At the HSE06 hybrid DFT level, Rb2BeS2 in Ibam shows a computed band gap of 4.06 eV.